Calculations on a (11-20)-oriented film of KBiS2 (approximately 10 Å thick, with Ag on the outermost K sites) with LDA yield an electron affinity of 4.86 eV.